amorphous Ta2O5, reaction Ta-O + H2 → Ta-H + H-O of one molecule with one Ta-O bond, at one 1.98 Å bond picked for a low transition state and for a low product, with the attacked Ta bonded to 5 O, and the leaving O to 2 Ta at an angle of 105° to the bond, in the product / r2SCAN+rVV10 (remark: a learned potential made the glass; other bonds change too; reducing the cations instead may be far more favourable; the attacked bond doesn't fully break) / distance from the attacked Ta to the leaving O 2.17 Å / distance from the attacked Ta to the molecule's attacking H 2.00 Å / distance from the molecule's attacking H to the transferred H 2.47 Å / distance from the leaving O to the transferred H 0.97 Å